crystal, case, theory, remark, nuclear quadrupole coupling constant C_Q of ¹⁷O [MHz]
amorphous InGaZnO4, "O atom (bonded to 1 In, 1 Ga and 1 Zn; 3.65 Å from the defect) at an O vacancy (charge 0; the missing O was bonded to 1 In, 1 Ga and 2 Zn; nearest metals Ga at 1.7 Å, Zn at 1.8 Å, Zn at 2.3 Å, In at 2.4 Å and Zn at 3.2 Å)", LAK on r2SCAN geometries, "such values missed their lab check; a learned potential made the glass; the sign means little, as η is near 1", -4.39